- orthorhombic SrScAgSSe₂(110) surface [Cmcm, No. 63], 11.5 Å thin film: r2SCAN+D3(BJ)-ATM surface energy σ 0.77 J/m²
- ZrTiAg, (101) film, about 10 Å thick, with Au for the outermost Ag: r2SCAN meta-GGA average DOS within approximately ±0.2 eV of the Fermi level 0.874 states/eV per atom, electron spin polarization in an energy window around EF 14.63 %, largest local spin magnetic moment μ_spin 1.095 Bohr magnetons